Calculated properties

With HSEsol, we obtain for a neutral N_{i} center in MgBa2SbO6 in Fm-3m (simulation box of 30 atoms) a DOS within ~0.4 eV of EF of 0.001 states/eV per atom. Calculations on Cu substituting for Ir (4-fold site) in Mg2MnIr5B2 in P4/mbm (1 in 20) with r2SCAN (remark: not the ground state) yield a DOS within ~0.4 eV of EF of 0.337 states/eV per atom, a spin polarization near EF of 23.16 % and a largest on-site spin moment of 3.591 Bohr magnetons. Calculations on Al4Fe3VMn4Ti4 in P-43m with PBEsol (remark: doubtful) yield a R(589 nm) of 53.30 %, a n at 589 nm of 3.692 and a n at 193 nm of 1.309. With r2SCAN, we obtain for a neutral Ag vacancy (site 1 of 2) in MgAg6Al in P4/mmm (32-atom cell) a DOS within ~0.4 eV of EF of 0.287 states/eV per atom. Calculations on As substituting for Se (next to 6 Pb) in Pb3Sn2S3Se2 in Cm (1 in 6) with HSE06 (remark: doubtful: it includes the strain energy of another functional's geometry) yield a substitution energy E_sub of 1.54 eV. With SG4, we obtain for a neutral Pd vacancy (next to 5 Pd, 8 Sc and 1 Zn) in Sc4Pd3Zn in P4/mmm (32-atom cell) a DOS within ~0.4 eV of EF of 0.786 states/eV per atom. With vdW-DF3-opt2, we obtain for the (001) face of strontium phosphide SrP2 in P2_1/c (film thickness 8.9 Å) (remark: doubtful: the cells may differ in a second way, such as a distortion that only some of them made, so their differences needn't come from the stated change) an E_vac − E_CBM of 3.42 eV. With HSE12s, we obtain for Cu-site vanadium in copper(I) tetracyanoborate in P-43m (1 out of 4) a cell spin magnetic moment of 4 Bohr magnetons and a largest on-site spin moment of 2.659 Bohr magnetons. With PET-OMat-S (machine-learned potential), we obtain for Hf2TaMoNb2 in Imma a ΔHf of 0.04 eV atom⁻¹. Calculations on a P_{Ge} center (next to 4 Si) in SnSiGe2 in P-4m2 (1 out of 16) with r²SCAN+SOC (remark: doubtful) yield a substitution energy E_sub of 0.33 eV. With r2SCAN, we obtain for Pd4Se in Fdd2 a volume of 16.0 A^3/atom. Calculations on a two-dimensional crystal of copper niobium selenide CuNb2Se6 with r²SCAN+rVV10 yield a DOS within ~0.4 eV of EF of 0.346 states/eV per atom. With PBEsol, we obtain for a Zn_{Al} center in G-phase Al12Mn (1 out of 24) a DOS within ~0.4 eV of EF of 0.319 states/eV per atom. With r2SCAN, we obtain for a Sb_{Te} center (site 2 of 5) in Hg5MgSeTe5 in P1 (1 out of 15) a substitution energy E_sub of 1.05 eV. With HSE12s, we obtain for the (100) face of Co4PtNi8 intermetallic in C2/m (film thickness 3.9 Å) (remark: doubtful: the cells may be in different spin or electronic states, so their differences needn't come from the stated change) a largest on-site spin moment of 2.650 Bohr magnetons. With r2SCAN, we obtain for In substituting for Ag in RhCo3PtAg in Cm (1 in 6) (remark: doubtful) a cell spin magnetic moment of 41.99 Bohr magnetons.